{"compound": "calcium carbide-III", "space_group": "C2/m", "method": "r2SCAN+D4", "remark": "doubtful: it includes the strain energy of another functional's geometry", "energy difference ΔE with respect to the R3̄m phase [meV atom⁻¹]": -49.23}
{"compound": "zinc-blende SiGe", "method": "MS2", "remark": "doubtful: it includes the strain energy of another functional's geometry", "energy difference ΔE with respect to the R3̄m phase [meV atom⁻¹]": 19.43}